Computed values

Calculations on the initial uptake of MoCl5 after the inhibitor (dimethylamino)trimethylsilane (100 Pa; a full layer wherever it stays) on adsorbate-free Mo(110) against non-crystalline Si₃N₄ with 4.3 NH₂ and 4.3 NH per square nanometre (precursor at 10 Pa) with transition-state theory on rev-vdW-DF2//r2SCAN+rVV10 (no better than guessing on published processes) (remark: this method missed its lab check on sticking probabilities; first steps on ideal surfaces, not a film's selectivity; one patch of a glass that a learned potential made; the limits are for a further step that takes 1 s or no time; the slab has a lower form; this approach missed its lab check on selectivity; uptake on Mo(110) may be too high; uptake on Si3N4 may be too high) yield a lower limit of log10 of the uptake rate on Mo(110) over that on Si3N4 (550 °C) of 0.4 and a upper limit of log10 of the uptake rate on Mo(110) over that on Si3N4 (550 °C) of 1.4.